Computed values

With r²SCAN+rVV10, we obtain for Pb5Cd3S8 [R-3m] a modulus of elasticity in shear of 29 GPa and a Young's modulus E of 76 GPa.

With DFT-r2SCAN, we obtain for tetragonal Ba4Au2Sc2HfO8 [No. 139] an ε_∞ of 5.70, a frequency of the lowest-lying optic mode at the zone centre of -14 1/cm and a maximum zone-center phonon frequency with LO-TO splitting of 761 1/cm.

With DFT-r2SCAN, we obtain for Hf5Ge4 [P41212] a modulus of elasticity in shear of 78 GPa and a Young's modulus E of 198 GPa.

With HSEsol, we obtain for triclinic Mg16Cd7Sb2Te23 [No. 1] a theoretical E_g (direct) of 2.10 eV, a theoretical electronic band gap E_g with SOC included of 1.77 eV and an energy above the convex hull of competing phases of 36 meV atom⁻¹.